Simulation summary

## tetragonal La2Cu2O2SeS (P4mm, no. 99)
r²SCAN results
V_zz(Cu): -1.15 ×10²¹ V/m²
asymmetry parameter of the electric field gradient at Cu: 0.12
abs(C_Q) for Cu: 6.14 MHz
maximum copper nuclear quadrupole resonance (NQR) frequency: 3.08 MHz
V_zz(O): 0.81 ×10²¹ V/m²
asymmetry parameter of the electric field gradient at O: 0.18

## monoclinic francium platinum antimonide (FrPtSb) (P2_1/c, no. 14)
r2SCAN+rVV10 results
V_zz(Fr): -13.5 ×10²¹ V/m²
asymmetry parameter of the electric field gradient at Fr: 0.94
V_zz(Sb): -15.7 ×10²¹ V/m²
asymmetry parameter of the electric field gradient at Sb: 0.39
abs(C_Q) for Sb: 207 MHz
maximum antimony nuclear quadrupole resonance (NQR) frequency: 60.2 MHz